{"compound": "La₂MnScO₆", "space_group": "P4/mmm, tetragonal", "system": "under 3 GPa", "method": "PBE", "remark": "doubtful", "largest spin moment on one atom [μB]": 3.464}
{"compound": "Mn2GeMoO7", "space_group": "Cm", "method": "PBE+U", "largest spin moment on one atom [μB]": 4.588}
{"compound": "Cr₂MnAl₃O₉", "space_group": "P2₁, monoclinic", "method": "PBE+U", "largest spin moment on one atom [μB]": 3.820}
{"compound": "LuVMn₆O₁₂", "space_group": "C2/m, monoclinic", "method": "r2SCAN", "largest spin moment on one atom [μB]": 3.890}
{"compound": "NaMnF₅", "space_group": "C2/c, monoclinic", "method": "PBE+U", "largest spin moment on one atom [μB]": 2.900}
{"compound": "Sr₂RuFeO₆", "space_group": "I4/mmm, tetragonal", "method": "r2SCAN", "largest spin moment on one atom [μB]": 4.060}
{"compound": "V₁₀ZnSn₇", "space_group": "P3̄1m, trigonal", "method": "PBE", "largest spin moment on one atom [μB]": 1.010}
{"compound": "Y₄Co₁₆B₃C", "space_group": "P6̄m2, hexagonal", "method": "PBE", "largest spin moment on one atom [μB]": 1.660}
{"compound": "V₃O₂F₄", "space_group": "Pmn2₁, orthorhombic", "method": "PBE", "largest spin moment on one atom [μB]": 2.220}
{"compound": "YVO4", "space_group": "I41/amd", "method": "PBE+U", "largest spin moment on one atom [μB]": 0.000}
{"compound": "GdNi8P5", "space_group": "Pmmn", "method": "PBE+U", "largest spin moment on one atom [μB]": 6.910}
{"compound": "Ba₃VMn₂O₉", "space_group": "R3̄m, rhombohedral", "method": "PBE+U", "largest spin moment on one atom [μB]": 3.580}
{"compound": "Li3CoAs2O8", "space_group": "P21/c", "method": "r2SCAN", "largest spin moment on one atom [μB]": 1.880}
{"compound": "CaMn₂As₂", "space_group": "P3̄m1, trigonal", "system": "+2% (0001) biaxial strain, out-of-plane dimension fixed", "method": "PBE", "largest spin moment on one atom [μB]": 3.734, "energy relative to the unstrained cell [meV/atom]": 5.897, "mean in-plane stress, positive in tension [GPa]": 2.394}
{"compound": "Li₂MnF₄", "space_group": "Cmmm, orthorhombic", "system": "biaxially strained by +2% in the (001) plane", "method": "PBE+U", "largest spin moment on one atom [μB]": 4.567}
{"compound": "Ba₄AuCrO₆", "space_group": "Cmcm, orthorhombic", "method": "PBE+U", "largest spin moment on one atom [μB]": 2.880}
{"compound": "RbFePO4", "space_group": "P21", "method": "r2SCAN", "largest spin moment on one atom [μB]": 3.610}
{"compound": "Rb₂BaV₄O₁₂", "space_group": "P4/mmm, tetragonal", "method": "PBE+U", "largest spin moment on one atom [μB]": 0.000}
{"compound": "Ca₄GdGe₂Si", "space_group": "I4/mcm, tetragonal", "method": "PBE+U", "largest spin moment on one atom [μB]": 7.000}
{"compound": "MnAsO₂F₂", "space_group": "C2/c, monoclinic", "method": "r2SCAN", "largest spin moment on one atom [μB]": 3.790}
{"compound": "NaSr₄Fe₁₀As₁₀", "space_group": "I4/m, tetragonal", "method": "PBE", "largest spin moment on one atom [μB]": 0.900}
{"compound": "Gd₂O₃ (gadolinium oxide)", "space_group": "P3̄m1, trigonal", "system": "lattice fixed to that of La₂O₃", "method": "LDA (VWN)", "largest spin moment on one atom [μB]": 6.905}
{"compound": "LiCo₂P₂O₈", "space_group": "C2, monoclinic", "method": "PBE+U", "largest spin moment on one atom [μB]": 3.040}
{"compound": "Mn2BO3F", "space_group": "Pnma", "method": "PBE+U", "largest spin moment on one atom [μB]": 4.650}
{"compound": "NiO8Cl2", "system": "sheet", "method": "PBEsol", "largest spin moment on one atom [μB]": 1.604}
{"compound": "MnNi", "space_group": "Amm2, orthorhombic", "system": "uniaxially strained by +2% along [010]", "method": "optB88-vdW", "largest spin moment on one atom [μB]": 2.408, "energy relative to the unstrained cell [meV/atom]": 1.597, "uniaxial stress, positive in tension [GPa]": 1.713}
{"compound": "Cu₂CoSnSe₄ (copper cobalt tin selenide)", "space_group": "C2, monoclinic", "system": "biaxially strained by +3% in the (001) plane", "method": "LDA", "largest spin moment on one atom [μB]": 1.893}
{"compound": "Co₄CrSbO₈", "space_group": "C2/m, monoclinic", "method": "PBE+U", "largest spin moment on one atom [μB]": 2.920}
{"compound": "VSeTe", "system": "2D sheet", "method": "PW91", "largest spin moment on one atom [μB]": 0.890}
{"compound": "BiCoO₂F₂", "space_group": "C2/c, monoclinic", "method": "r2SCAN", "largest spin moment on one atom [μB]": 3.060}
{"compound": "GdOs₂AlC", "space_group": "Cmcm, orthorhombic", "method": "PBE+U", "largest spin moment on one atom [μB]": 6.900}
{"compound": "Ag₂MnO₂F", "space_group": "P3̄m1, trigonal", "method": "r2SCAN", "largest spin moment on one atom [μB]": 3.870}